DFT results

Re on Ti's site in free-standing monolayer TiS3 | dielectric-dependent range-separated hybrid r2SCAN | most stable charge with Fermi level in mid gap 1 e | highest stable charge 1 e | lowest stable charge 0.00 e
gas-phase dissociative ionization e⁻ + IrCp(CO)(CNMe) → IrCp(CNMe)⁺ + CO + 2 e⁻, CNMe: methyl isocyanide | PBE0-D3(BJ)//ωB97X-D3(BJ) (remark: not checked against measurements) | thermochemical threshold energy at 0 K 9.15 eV
PtAl2 (space group Fm-3m), interstitial Cl, most stable site, Cl taken from Cl2 gas | PBEsol on rescaled r2SCAN geometries (remark: not checked against measurements; a lower, broken-up form of the interstitial isn't counted) | solution energy (without zero-point energy) 2.07 eV | solution energy (with zero-point energy from r2SCAN) 2.09 eV
the gas-phase ion-pair formation e⁻ + Pd(PF3)3 → Pd(PF3)2⁺ + PF3⁻ + e⁻ | r2SCAN-D4//ωB97X-D3(BJ) (remark: not checked against measurements) | thermochemical threshold energy at 0 K 9.82 eV
tetragonal (P42/nmc) ZrO2 with Gd on 6.25% of the cation sites and compensating vacancies on 1.56% of the O sites, clamped to the polar phase's (111) plane at +1% biaxial strain, in its own lowest orientation, one quasi-random Zr30Gd2O63 cell | r2SCAN+rVV10 | effective coordination number of Gd 7.7 | mean bond length of Gd 2.350 Å | effective coordination number of Zr 6.5 | mean bond length of Zr 2.153 Å | effective coordination number of O 3.3 | mean bond length of O 2.162 Å
N dangling bond (backed by two Si) with added H near the interface of SiO2 on Si3N4, depth in a-Si<sub>3</sub>N<sub>4</sub> = 2.9 Å, relative to interface 2 | HSE06 (remark: one site in one model; a lower structure may be missing; not checked against measurements) | binding energy (positive if bound) relative to a free H atom (charge 0 before and after) 4.87 eV | binding energy (positive if bound) relative to a free H atom (Fermi level at the VBM of amorphous Si3N4) 4.87 eV | binding energy (positive if bound) relative to a free H atom (Fermi level at mid-gap of amorphous Si3N4) 3.99 eV | binding energy (positive if bound) relative to a free H atom (Fermi level at the CBM of amorphous Si3N4) 1.77 eV
gallium zinc oxide (amorphous, 1 Ga per 5 Zn), O atom (neighbours Ga at 1.87 Å (which has 3 O), Zn at 2.00 Å (4 O), Zn at 2.04 Å (4 O), Zn at 2.36 Å (4 O); 2.7 Å from the defect) at an O vacancy holding one H (charge 0; as H on metal; the missing O was bonded to 1 Ga and 2 Zn; nearest metals Zn at 1.8 Å, Zn at 2.1 Å, Zn at 2.7 Å, Zn at 2.8 Å and Ga at 2.8 Å) | LAK on r2SCAN geometries (remark: a learned potential made the glass; the structure isn't a minimum in HSE06; this form is never the stable one in HSE06) | net s spin on the atom (in its PAW sphere) 0.010 electrons | net p spin on the atom (in its PAW sphere) 0.120 electrons
β-MoSi<sub>2</sub> (space group P6<sub>2</sub>22), P replacing Si | r2SCAN with HSE06 band edges + a hydrogenic model with r2SCAN's band mass (remark: an unsure finite-size correction; this method missed its lab check) | transition level above valence band (+1/0) 0.54 eV | transition level below conduction band (+1/0) 0.00 eV